Simulation summary

HSE06 predicts that Mg3Y4Sn (R-3m) (-0.8% axial strain in the [11-20] direction) has a calculated band gap of 0.00 eV.
r2SCAN gives KAt (Fm-3m) a calculated smallest direct gap of 3.581 eV.
LDA gives Na2AgTlF6 (R3) a calculated smallest direct gap of 1.019 eV.
HSE06 gives CsIF6 (R-3m) (remark: doubtful: two programs disagree under PBEsol) an onset of strong absorption (10 per μm) of 5.294 eV, a refractive index at 193 nm of 0.670 and an extinction coefficient at 193 nm of 0.007.